First-principles data

Mo in place of one Si atom 0.4 Å below the Si-terminated ZrSi2(021) surface, axes c < a < b, Mo relaxes off the site by RPBE on rescaled rev-vdW-DF2 geometries (remark: the same calculation in rev-vdW-DF2 missed its lab check on pure metals; a host atom moved far off its site) → substitution energy of Mo for Si relative to bulk Mo and bulk Si 1.44 eV, segregation energy relative to the equivalent site 5.3 Å below the surface (negative if this site is favored) -1.03 eV
Nb5Ni4P4 [I4/m], r2SCAN structure by r2SCAN + spin-orbit coupling → ballistic-limit conductance per cross-sectional area, current crossing the (001) plane 0.344 ×10¹⁵ S/m², ballistic-limit conductance per cross-sectional area, current crossing the (100) plane 0.302 ×10¹⁵ S/m², ballistic-limit conductance per cross-sectional area, current crossing the (110) plane 0.307 ×10¹⁵ S/m², ballistic-limit conductance per cross-sectional area, current crossing the (101) plane 0.338 ×10¹⁵ S/m², ballistic-limit conductance per cross-sectional area, current crossing the (111) plane 0.333 ×10¹⁵ S/m²
wurtzite gallium nitride [P6_3mc, no. 186], Ag_Ga center, defects of charge -2 at 1×10²⁰ cm⁻³, no scattering by free electrons or holes, mean over crystal directions by r2SCAN + T-matrix and Boltzmann transport (remark: this method missed its lab check on dopants that give free carriers; the defect's scattering is probably a little low) → phononic thermal conductivity k_ph at 200 K 128 W m-1 K-1, phononic thermal conductivity k_ph at 400 K 73.7 W m-1 K-1, phononic thermal conductivity k_ph at 600 K 55.0 W m-1 K-1
the transition state of the gas-phase protolysis Ir(MeCp)(chd) + HI → Ir(chd)I + MeCpH, singlet path; MeCpH: 1-methylcyclopentadiene, chd: 1,3-cyclohexadiene by ωB97X-D3(BJ) → absolute value of the imaginary frequency 160 cm-1, q_Hirshfeld (first reactant fragment) 0.58 e
bare m-ZrO2(-111) with adsorbed C2H4, coverage 0.75 × 10¹⁴ cm⁻², molecular state by r2SCAN+rVV10 → slab deformation energy 0.06 eV, adsorbate strain energy (distortion/interaction analysis) 0.01 eV, interaction term of the adsorption energy, with adsorbate and surface in their deformed geometries -0.69 eV, non-local van der Waals contribution to the adsorption energy -0.21 eV, ΔZPE_ads 0.06 eV, largest harmonic wavenumber of the adsorbed species 3222 cm-1
Gd-doped wurtzite Ga0.75Sc0.25N with Gd on 4.17% of cation sites, σ = 0, monodomain, single SQS configuration, Ga34Sc12Gd2N48 by r2SCAN meta-GGA (remark: not checked against measurements) → C11 283 GPa, C12 136 GPa, C13 117 GPa, C33 248 GPa, C44 77 GPa
non-crystalline InGaZnO4 formed by cooling at 3 kelvin per picosecond, O atom (bonded to 1 In, 1 Ga and 2 Zn at 1.86 to 2.17 Å) (the lower in coupling of 2 such), melt-quench model no. 1, without defects by r2SCAN meta-GGA (remark: such values missed their lab check; a learned potential made the glass) → ¹⁷O quadrupolar coupling constant C_Q 2.39 MHz, η (EFG) 0.15
ruthenium in place of an tungsten atom in amorphous W2N, averaged over sites by r2SCAN meta-GGA (remark: not checked against measurements; a learned potential made the glass) → substitution energy with bulk Ru and bulk W as reference states -0.14 eV